r2SCAN + SOC predicts that valence-band holes in Ca5SnTe6 [C2/m, #12] has a thermoelectric power at 600 K and a carrier density of 1e+18 cm⁻³ of 722 μV/K, a thermoelectric power at 600 K and a carrier density of 1e+19 cm⁻³ of 524 μV/K, a thermoelectric power at 600 K and a carrier density of 1e+20 cm⁻³ of 327 μV/K and a thermoelectric power at 600 K and a carrier density of 1e+21 cm⁻³ of 135 μV/K.

r2SCAN + SOC predicts that electrons in AsS2 [P-1] has a thermoelectric power at 600 K and a carrier density of 1e+18 cm⁻³ of -700 μV/K, a thermoelectric power at 600 K and a carrier density of 1e+19 cm⁻³ of -502 μV/K, a thermoelectric power at 600 K and a carrier density of 1e+20 cm⁻³ of -306 μV/K and a thermoelectric power at 600 K and a carrier density of 1e+21 cm⁻³ of -130 μV/K.

r2SCAN + SOC predicts that valence-band holes in BaFS [C2/m, #12] has a thermoelectric power at 600 K and a carrier density of 1e+18 cm⁻³ of 784 μV/K, a thermoelectric power at 600 K and a carrier density of 1e+19 cm⁻³ of 586 μV/K, a thermoelectric power at 600 K and a carrier density of 1e+20 cm⁻³ of 387 μV/K and a thermoelectric power at 600 K and a carrier density of 1e+21 cm⁻³ of 185 μV/K.

HSE06 + SOC predicts that valence-band holes in AlBiCdTe [R3m, #160] has a thermoelectric power at 600 K and a carrier density of 1e+18 cm⁻³ of 72 μV/K, a thermoelectric power at 600 K and a carrier density of 1e+19 cm⁻³ of 188 μV/K and a thermoelectric power at 600 K and a carrier density of 1e+20 cm⁻³ of 102 μV/K.

r2SCAN + SOC gives valence-band holes in CuLuO2 [P6_3/mmc, #194] a thermoelectric power at 600 K and a carrier density of 1e+18 cm⁻³ of 862 μV/K, a thermoelectric power at 600 K and a carrier density of 1e+19 cm⁻³ of 664 μV/K, a thermoelectric power at 600 K and a carrier density of 1e+20 cm⁻³ of 465 μV/K and a thermoelectric power at 600 K and a carrier density of 1e+21 cm⁻³ of 266 μV/K.

r2SCAN + SOC predicts that electron transport in Al7N8Y [Cm, #8] has a thermoelectric power at 600 K and a carrier density of 1e+18 cm⁻³ of -429 μV/K, a thermoelectric power at 600 K and a carrier density of 1e+19 cm⁻³ of -236 μV/K and a thermoelectric power at 600 K and a carrier density of 1e+20 cm⁻³ of -83 μV/K.

r2SCAN + SOC predicts that valence-band holes in B2O4Sr [Pbcn, #60] has a thermoelectric power at 600 K and a carrier density of 1e+18 cm⁻³ of 784 μV/K, a thermoelectric power at 600 K and a carrier density of 1e+19 cm⁻³ of 585 μV/K, a thermoelectric power at 600 K and a carrier density of 1e+20 cm⁻³ of 387 μV/K and a thermoelectric power at 600 K and a carrier density of 1e+21 cm⁻³ of 194 μV/K.

r2SCAN + SOC gives valence-band holes in Mg4N12OP6 [I-43m, #217] a thermoelectric power at 600 K and a carrier density of 1e+18 cm⁻³ of 836 μV/K, a thermoelectric power at 600 K and a carrier density of 1e+19 cm⁻³ of 638 μV/K, a thermoelectric power at 600 K and a carrier density of 1e+20 cm⁻³ of 439 μV/K and a thermoelectric power at 600 K and a carrier density of 1e+21 cm⁻³ of 239 μV/K.

HSE06 + SOC gives electron transport in B1 AgF a thermoelectric power at 600 K and a carrier density of 1e+18 cm⁻³ of -474 μV/K, a thermoelectric power at 600 K and a carrier density of 1e+19 cm⁻³ of -279 μV/K and a thermoelectric power at 600 K and a carrier density of 1e+20 cm⁻³ of -110 μV/K.

HSE06 + SOC predicts that electron transport in BaCd2Ge2Li2 [R-3m, #166] has a thermoelectric power at 600 K and a carrier density of 1e+18 cm⁻³ of -19 μV/K, a thermoelectric power at 600 K and a carrier density of 1e+19 cm⁻³ of -19 μV/K, a thermoelectric power at 600 K and a carrier density of 1e+20 cm⁻³ of -19 μV/K and a thermoelectric power at 600 K and a carrier density of 1e+21 cm⁻³ of -14 μV/K.

r2SCAN + SOC gives electron transport in Ba3P6Si4 [P2_1/m, #11] (remark: The undoped crystal's own electrons and holes change the coefficient by 10 μV/K or more up to 10¹⁸ per cm³ at 900 K, and the second set's often at heavier doping and lower temperature too. Those values hang on the gap, and on giving electrons and holes the same relaxation time. r2SCAN usually makes a gap too narrow. HSE06 gives these bands a gap of 1.08 eV) a thermoelectric power at 600 K and a carrier density of 1e+18 cm⁻³ of -541 μV/K, a thermoelectric power at 600 K and a carrier density of 1e+19 cm⁻³ of -347 μV/K, a thermoelectric power at 600 K and a carrier density of 1e+20 cm⁻³ of -166 μV/K and a thermoelectric power at 600 K and a carrier density of 1e+21 cm⁻³ of -44 μV/K.

r2SCAN + SOC predicts that holes in MgSn(BO3)2 [R-3] has a thermoelectric power at 600 K and a carrier density of 1e+18 cm⁻³ of 877 μV/K, a thermoelectric power at 600 K and a carrier density of 1e+19 cm⁻³ of 678 μV/K, a thermoelectric power at 600 K and a carrier density of 1e+20 cm⁻³ of 480 μV/K and a thermoelectric power at 600 K and a carrier density of 1e+21 cm⁻³ of 282 μV/K.

r2SCAN + SOC predicts that electron transport in Bi7O18Ta3 [P1, #1] has a thermoelectric power at 600 K and a carrier density of 1e+18 cm⁻³ of -618 μV/K, a thermoelectric power at 600 K and a carrier density of 1e+19 cm⁻³ of -420 μV/K, a thermoelectric power at 600 K and a carrier density of 1e+20 cm⁻³ of -228 μV/K and a thermoelectric power at 600 K and a carrier density of 1e+21 cm⁻³ of -58 μV/K.

HSE06 + SOC gives electron transport in SSi [Cmc2_1, #36] a thermoelectric power at 600 K and a carrier density of 1e+18 cm⁻³ of -529 μV/K, a thermoelectric power at 600 K and a carrier density of 1e+19 cm⁻³ of -333 μV/K and a thermoelectric power at 600 K and a carrier density of 1e+20 cm⁻³ of -153 μV/K.

r2SCAN + SOC predicts that valence-band holes in Ba2O6SbSm [Fm-3m, #225] has a thermoelectric power at 600 K and a carrier density of 1e+18 cm⁻³ of 826 μV/K, a thermoelectric power at 600 K and a carrier density of 1e+19 cm⁻³ of 628 μV/K, a thermoelectric power at 600 K and a carrier density of 1e+20 cm⁻³ of 429 μV/K and a thermoelectric power at 600 K and a carrier density of 1e+21 cm⁻³ of 232 μV/K.

HSE06 + SOC predicts that electron transport in NV [I4_1md, #109] has a thermoelectric power at 600 K and a carrier density of 1e+18 cm⁻³ of 90 μV/K, a thermoelectric power at 600 K and a carrier density of 1e+19 cm⁻³ of -349 μV/K, a thermoelectric power at 600 K and a carrier density of 1e+20 cm⁻³ of -306 μV/K and a thermoelectric power at 600 K and a carrier density of 1e+21 cm⁻³ of -147 μV/K.